Computed values

According to r2SCAN+U, CuMnSc2O5 (P-6m2, #187) (remark: the magnetic order is undecided) has a magnetic moment of 0.00 μB per atom.
According to r2SCAN+rVV10, OsSb2O7 (Pnma, #62) has a magnetic moment of 0.00 μB per atom.
At the r2SCAN+rVV10 level, Ac3BiTe3 (R3c, #161) shows a magnetic moment of 0.00 μB per atom.
At the r2SCAN+rVV10 level, Bi2Sb (C2/m, #12) shows a magnetic moment of 0.00 μB per atom.
At the r²SCAN level, Sc2Hf2Mn6NiAl (P-3m1, #164) shows a magnetic moment of 0.00 μB per atom.
At the r²SCAN level, MgFeGa (C2/c, #15) shows a magnetic moment of 0.00 μB per atom.
According to r²SCAN, MgCr6Sn (I4/mmm, #139) has a magnetic moment of 0.05 μB per atom.
At the r²SCAN level, CrFeNi2 (P4/mmm, #123) shows a magnetic moment of 0.00 μB per atom.
According to r²SCAN, Ba3ZrO5 (P4/nmm, #129) has a magnetic moment of 0.00 μB per atom.
At the r²SCAN level, Cs2Ti2NbTe5 (P-6m2) (remark: the magnetic order is undecided) shows a magnetic moment of 0.00 μB per atom.
At the r²SCAN level, Al2IrO5 (P-3m1, #164) (remark: the magnetic order is undecided) shows a magnetic moment of 0.00 μB per atom.
At the r2SCAN+rVV10 level, Zr2WO7 (I4/mcm) shows a magnetic moment of 0.00 μB per atom.
At the r²SCAN level, VNiP8 (P-31c, #163) shows a magnetic moment of 0.10 μB per atom.
At the r2SCAN+rVV10 level, Li2MgAs2 (C2/m, #12) shows a magnetic moment of 0.00 μB per atom.
At the r²SCAN level, Sr3Ni8B8 (P-1, #2) shows a magnetic moment of 0.00 μB per atom.
According to r²SCAN, MnBe4Al (P63mc) has a magnetic moment of 0.00 μB per atom.
According to r²SCAN, BiGaO3 (Amm2, #38) has a magnetic moment of 0.00 μB per atom.
According to r2SCANh, LAO (LaAlO3) (P-1, #2) has a magnetic moment of 0.00 μB per atom.
At the r2SCAN+rVV10 level, Si3O4N2H2 (Cc) shows a magnetic moment of 0.00 μB per atom.
According to r2SCAN+rVV10, Sn3GeTe4 (Cm) has a magnetic moment of 0.00 μB per atom.
At the r2SCAN+rVV10 level, HfInPo (P-3m1, #164) shows a magnetic moment of 0.00 μB per atom.
At the r²SCAN level, La2Sc4O9 (C2/m, #12) shows a magnetic moment of 0.00 μB per atom.
At the r²SCAN level, LuScFe8B2 (P6/mmm, #191) (remark: the magnetic order is undecided) shows a magnetic moment of 0.00 μB per atom.
At the r²SCAN level, CaTiVCoCu (Cmcm, #63) shows a magnetic moment of 0.00 μB per atom.
According to r2SCAN+rVV10, B-tantala has a magnetic moment of 0.00 μB per atom.
According to r2SCAN+rVV10, Ag3RhHfO5 (Pc, #7) has a magnetic moment of 0.00 μB per atom.
According to r2SCAN+rVV10, LaBiPdS5 (Pca21) has a magnetic moment of 0.00 μB per atom.
According to r2SCAN+rVV10, SiCO4 (P2/c, #13) has a magnetic moment of 0.00 μB per atom.
According to r²SCAN, Sr3MgPtO6 (R-3c, #167) has a magnetic moment of 0.00 μB per atom.
According to r2SCAN+rVV10, Ti3NbP5 (R3m) has a magnetic moment of 0.00 μB per atom.
According to r²SCAN, Li3O (P63/mcm) has a magnetic moment of 0.00 μB per atom.
According to r²SCAN, ZrFe4Be8 (I4/mmm, #139) has a magnetic moment of 0.61 μB per atom.